Calculated properties

Task: estimate the PBEsol + Boltzmann transport with a constant relaxation time result for SrPtGe₃ (strontium platinum germanide) in I4mm (r2SCAN-optimized geometry) (remark: the same calculation in r2SCAN missed its lab check on Hall coefficients for a constant mean free path).
Answer: ordinary Hall coefficient R0 at 295 K in a weak field parallel to a (negative for electron-like carriers) 1.81 ×10⁻¹⁰ m³/C, low-field ordinary RH (295 K, H ∥ c) 5.32 ×10⁻¹⁰ m³/C and direction-averaged initial slope dρ_H/dB of the ordinary Hall resistivity at 295 K (negative if electron-like) 2.98 ×10⁻¹⁰ m³/C

Task: estimate the HSE06 + Boltzmann transport with a constant relaxation time result for MoSi2-type Ti₂Zn (r2SCAN-optimized geometry) (remark: the same calculation in r2SCAN missed its lab check on Hall coefficients for a constant mean free path).
Answer: ordinary Hall coefficient R0 at 295 K in a weak field parallel to a (negative for electron-like carriers) -1.30 ×10⁻¹⁰ m³/C, low-field ordinary RH (295 K, H ∥ c) -0.309 ×10⁻¹⁰ m³/C and direction-averaged initial slope dρ_H/dB of the ordinary Hall resistivity at 295 K (negative if electron-like) -0.968 ×10⁻¹⁰ m³/C

Q: What does HSE06 + Boltzmann transport with a constant mean free path give for BaPd₂Sb₂ (barium palladium antimonide) in P4/nmm (r2SCAN-optimized geometry) (remark: the same calculation in r2SCAN missed its lab check; so anisotropic that a polycrystal's value can lie far from the mean)?
A: The ordinary Hall coefficient R0 at 295 K in a weak field parallel to a (negative for electron-like carriers) is 0.181 ×10⁻¹⁰ m³/C, the low-field ordinary RH (295 K, H ∥ c) is -1.39 ×10⁻¹⁰ m³/C and the direction-averaged initial slope dρ_H/dB of the ordinary Hall resistivity at 295 K (negative if electron-like) is -0.342 ×10⁻¹⁰ m³/C.

Q: What does r²SCAN + Boltzmann transport with a constant mean free path give for LuZn3 in Pnma (r2SCAN structure, axes b < a < c) (remark: this method missed its lab check; a component's sign depends on the scattering that is assumed)?
A: The ordinary Hall coefficient R0 at 295 K in a weak field parallel to a (negative for electron-like carriers) is 2.69 ×10⁻¹⁰ m³/C, the low-field ordinary Hall constant at 295 K for a field applied along the b direction (positive if hole-like) is -0.072 ×10⁻¹⁰ m³/C, the low-field ordinary RH (295 K, H ∥ c) is 6.15 ×10⁻¹⁰ m³/C and the direction-averaged initial slope dρ_H/dB of the ordinary Hall resistivity at 295 K (negative if electron-like) is 2.92 ×10⁻¹⁰ m³/C.